Simulation summary

Calculations on AsLaPdRhSb(100) surface (P4/nmm, #129) (film thickness 17.9 Å) with SevenNet-0 (machine-learned potential) yield a γ_surf of 0.7 J/m^2.